## Ni(CO)$_4$ adsorbed on the mixed nickel/silicon-terminated (111) face of NiSi already carrying 7.8 nickel adatoms per square nanometer, 1.16 nm² cell
optB88-vdW//rev-vdW-DF2 results
remark: the same calculation in rev-vdW-DF2 missed its lab check on clean surfaces; an adsorbed state may be short-lived; it may split as it lands
adsorption energy (negative if bound): -2.58 eV

## the reaction Al(CH3)2Cl* → Al(CH3)2* + Cl* on Al-terminated γ-TiAl(110) precovered with 17.5 Al per nm², 1.37 nm² cell
harmonic transition-state theory on optB88-vdW//rev-vdW-DF2 results
remark: the same calculation in rev-vdW-DF2 missed its lab check on clean surfaces' barriers; may be too fast, as any rise to the separated fragments isn't counted
log10 of the reaction probability per collision from the gas (300 °C): 0.0

## HZO [Pc, #7], defect pair of W substituting for Hf and an O vacancy, polar orthorhombic phase, Hf and Zr in alternate (001) planes, charge -1, spin 1/2, on the O site with 1 Hf and 2 Zr at a mean 2.11 Å, about C1 symmetry, nucleus: Zr with 7 O at 2.03 to 2.32 Å, 3.44 Å from the atom with the most spin
HSE results
remark: hardly checked against measurements for such a metal; this charge is never the stable one; the ground state is unsure; the isotropic part is numerically unsure by about 3 MHz; the isotropic part lacks core polarization
principal ⁹¹Zr hyperfine value (smallest in size): -6.48 MHz
principal ⁹¹Zr hyperfine value (middle in size): -7.41 MHz
principal ⁹¹Zr hyperfine value (largest in size): -7.76 MHz

## hexagonal La2O3 [P-3m1], F on O's site next to Sr on La's site, in its lowest form at each charge
HSE results
remark: not checked against measurements
lowest principal value of the elastic dipole (positive if it expands the crystal) (charge 0): 1.6 eV
middle principal value of the elastic dipole (positive if it expands the crystal) (charge 0): 4.2 eV
highest principal value of the elastic dipole (positive if it expands the crystal) (charge 0): 4.9 eV

## SiO$_2$(101) (α-cristobalite, 4.9 single silanols/nm²), reaction O-SiH2(NHtBu)* + MeOH → O-SiH2(OMe)* + tBuNH2 (co-reactant's ligand exchange; following O-H* + SiH2(NHtBu)2 → O-SiH2(NHtBu)* + tBuNH2; the grafted Si is bonded to one O of the surface), 1.63 nm² cell
HSE06-D3(BJ)//r²SCAN+rVV10 results
remark: not checked against measurements
adsorption energy before reaction (negative if bound): -0.84 eV
reaction energy (from the separated reactants to the separated products): -0.06 eV
reaction energy (from the separated reactants to the separated products, at the best site found): -0.19 eV

## rutile TiO2 with 1 Ce for Ti in 16 formula units, stress-free, space group Fmm2, the ideal rutile cell's axes a ≤ b
LDA results
remark: not checked against measurements; the rutile cell can't hold a distortion that may lower it; its symmetry isn't settled
lattice constant a: 4.573 Å
lattice constant b: 4.573 Å
lattice constant c: 2.967 Å
volume per formula unit: 31.02 Å³
largest deviation of a cell angle from 90°: 0.4 degrees

## N-covered Si(100) at 3.4 N atoms/nm², starting from the clean p(2×2) buckled-dimer surface, reaction N(g) → N(surface), 1.18 nm² cell
rev-vdW-DF2//r²SCAN+rVV10 results
remark: r2SCAN+rVV10 missed its lab check on metals; a rebuilt layer, which a real surface needn't reach
mean reaction energy (from zero up to this coverage): -6.45 eV

## oxygen interstitial close to the amorphous Al$_2$O$_3$/amorphous In$_3$GaZn$_2$O$_8$ interface, 2.7 Å into the amorphous In3GaZn2O8 from interface 1, bonded to 1 In + 1 O + 1 Zn at charge +1, bonded to 2 Ga + 1 In at charge -2
HSE results
remark: one site in one model; one charge is only metastable; the glass itself may hold the carrier; the defect moves or rebonds away from this site; not converged with the cell's size; this method missed its lab check; includes rebonding
mass-weighted displacement ΔQ between the charge states (0/-1): 22.6 amu^½ Å

## β-gallium oxide [C2/m, #12], defect pair of Be substituting for Ga and an O vacancy, charge -1, at a 6-fold site of Ga and a 3-fold site of O, C1 but nearly Cs symmetry, local vibrational mode: the 2nd highest of 2
r²SCAN results
remark: its lab check passed, but had no case like this
harmonic wavenumber: 866 cm-1

## GaAs [F-43m], As vacancy at the As core of the perfect 60° dislocation, Burgers vector 1/2⟨110⟩, line along ⟨110⟩, glide plane (111), core structure: glide set, with a 5/7 ring and a single period, one defect per 16.0 Å of line
r²SCAN results
remark: this method missed its lab check in Si
binding energy to the dislocation (positive if they attract, charge 0): 2.73 eV

## HNMe2 adsorbed on β-Si3N4(0001) with 6.0 Si-H and 6.0 NH per nm², coverage 0.67 per nm², intact
r²SCAN+rVV10 results
net Bader charge on the adsorbate: 0.02 e
vacuum level shift on adsorption: -0.27 eV

## interstitial H near the SiO$_2$/Si$_{0.5}$Ge$_{0.5}$(001) interface, with Si$_{0.5}$Ge$_{0.5}$ strained to match Si, 0.4 Å into the amorphous SiO2 from interface 2, bonded to 1 Si at charge +1, bonded to 1 Si at charge -1
TASK results
remark: one site in one model; includes a wider rearrangement of the stack; its rebonding leaves an atom further out short of a bond; its depth differs with its charge; the same calculation in HSE06 missed its lab check
transition level above valence band of Si0.5Ge0.5 (+1/0): 0.01 eV